{"compound": "Ir-Co-Ni compound IrCo₄Ni₂", "space_group": "R3m", "method": "BEEF-vdW", "magnetic moment per atom [μB per atom]": 1.19}